Calculated properties

Calculations on CaZn(001) (Cmcm) (CaZn termination above CaZn) with r²SCAN yield a work function of 2.99 eV. With r²SCAN, we obtain for ErNi2B2(101) (C2/c) (NiB termination above Er) a work function of 4.02 eV. With r²SCAN, we obtain for NiPt(0001) (R-3m) (Pt termination above Ni) a work function of 5.10 eV. With r²SCAN, we obtain for Zn2GeAs3(001) (Cc) (Zn2Ge termination above 3 As) a work function of 3.85 eV.